1. CsRbTl₂Br₈ [I-4]: r²SCAN+rVV10 nearest-neighbour Tl–Br distance 2.60 angstrom, nearest-neighbour Rb–Br distance 3.47 angstrom, nearest-neighbour Cs–Br distance 3.56 angstrom
2. Sr₃Ni₆Sb₄P₂ [Immm]: DFT-r2SCAN nearest-neighbour Ni–P distance 2.14 angstrom, nearest-neighbour Ni–Sb distance 2.49 angstrom, nearest-neighbour Sr–Ni distance 3.13 angstrom
3. La₆NTe₅ [C2/m]: r²SCAN+rVV10 nearest-neighbour La–N distance 2.67 angstrom, nearest-neighbour La–Te distance 3.18 angstrom
4. Hf₂W₄Al₃C₃ [C2/c]: DFT-r2SCAN nearest-neighbour W–C distance 2.06 angstrom, nearest-neighbour Hf–C distance 2.33 angstrom, nearest-neighbour spacing d(Al–Al) 2.68 angstrom
5. NiPd₂Pt₉ [P4/mmm]: DFT-r2SCAN nearest-neighbour Ni–Pt distance 2.70 angstrom, nearest-neighbour spacing d(Pt–Pt) 2.70 angstrom, nearest-neighbour Pd–Pt distance 2.76 angstrom
6. KCdIrCl₆ [P312]: r²SCAN+rVV10 nearest-neighbour Ir–Cl distance 2.35 angstrom, nearest-neighbour Cd–Cl distance 2.63 angstrom, nearest-neighbour K–Cl distance 3.07 angstrom
7. La₂ScRh₃As₄ [P-4m2]: DFT-r2SCAN nearest-neighbour Rh–As distance 2.45 angstrom, nearest-neighbour Sc–As distance 2.67 angstrom, nearest-neighbour La–As distance 3.23 angstrom
8. La₄Sn₂C [I4/mmm]: DFT-r2SCAN nearest-neighbour La–C distance 2.56 angstrom, nearest-neighbour La–Sn distance 3.34 angstrom
9. Na₄Ce₃MnSe₈ [R-3m]: r²SCAN+rVV10 nearest-neighbour Mn–Se distance 2.82 angstrom, nearest-neighbour Ce–Se distance 2.91 angstrom, nearest-neighbour Na–Se distance 2.99 angstrom
10. BaSrAu₂P₂ [P-3m1]: DFT-r2SCAN nearest-neighbour Au–P distance 2.53 angstrom, nearest-neighbour Sr–Au distance 3.28 angstrom, nearest-neighbour Ba–P distance 3.41 angstrom
11. SrCu₁₂ [I4/mmm]: DFT-r2SCAN nearest-neighbour spacing d(Cu–Cu) 2.40 angstrom, nearest-neighbour Sr–Cu distance 3.05 angstrom
12. La₂Ta₃Si₄ [P2₁/c]: DFT-r2SCAN nearest-neighbour spacing d(Si–Si) 2.56 angstrom, nearest-neighbour Ta–Si distance 2.59 angstrom, nearest-neighbour La–Si distance 2.92 angstrom
13. Cs3In2Bi3 [Cmcm]: r²SCAN+rVV10 nearest-neighbour In–Bi distance 3.01 angstrom, nearest-neighbour Cs–Bi distance 3.59 angstrom
14. Ca₃Cu₂Br₈ [C2/m]: r²SCAN+rVV10 nearest-neighbour Cu–Br distance 2.39 angstrom, nearest-neighbour Ca–Br distance 2.87 angstrom
15. Na₃LiMn₂O₆ [C2/m]: r²SCAN+U nearest-neighbour Mn–O distance 1.92 angstrom, nearest-neighbour Li–O distance 2.09 angstrom, nearest-neighbour Na–O distance 2.24 angstrom
16. Tm₃Ir₃Ga₈ [Immm]: DFT-r2SCAN nearest-neighbour spacing d(Ga–Ga) 2.50 angstrom, nearest-neighbour Ir–Ga distance 2.54 angstrom, nearest-neighbour Tm–Ir distance 2.91 angstrom, nearest-neighbour Tm–Ga distance 2.99 angstrom
17. CePtZn [Pnma]: DFT-r2SCAN nearest-neighbour Pt–Zn distance 2.68 angstrom, nearest-neighbour Ce–Pt distance 2.95 angstrom
18. CrTa4S8 [P63/mmc]: DFT-r2SCAN nearest-neighbour Cr–S distance 2.43 angstrom, nearest-neighbour Ta–S distance 2.44 angstrom
19. Ba₃SbP [Cmmm]: r²SCAN+rVV10 nearest-neighbour Ba–P distance 3.14 angstrom, nearest-neighbour Ba–Sb distance 3.43 angstrom
20. NaPuO(PO₄) [C2/c]: DFT-r2SCAN nearest-neighbour P–O distance 1.54 angstrom, nearest-neighbour Pu–O distance 2.09 angstrom, nearest-neighbour Na–O distance 2.26 angstrom
21. CuIn₄ [P4/mmm]: DFT-r2SCAN nearest-neighbour Cu–In distance 2.72 angstrom
22. HfSeS [C2/m]: r²SCAN+rVV10 nearest-neighbour Hf–S distance 2.55 angstrom, nearest-neighbour Hf–Se distance 2.66 angstrom
23. Ta2IrPd6 [C2/m]: DFT-r2SCAN nearest-neighbour Ta–Pd distance 2.67 angstrom, nearest-neighbour spacing d(Pd–Pd) 2.68 angstrom, nearest-neighbour Ta–Ir distance 2.68 angstrom
24. BaAg₄F₁₂ [Im-3m]: DFT-r2SCAN nearest-neighbour Ag–F distance 2.11 angstrom, nearest-neighbour Ba–F distance 2.81 angstrom